Computed values

Formula & Symmetry & System & Theory & Remark & Photoluminescence linewidth at 300 K for recombination of a conduction-band electron with the defect in charge state +2 [eV] \\
\hline
Bi3LuO6 & R-3, rhombohedral & bismuth on the lutetium site, Wyckoff site 3a, x = 0, y = 0, z = 0 & r2SCAN with HSE06 band edges & further charges may be stable & 0.65 \\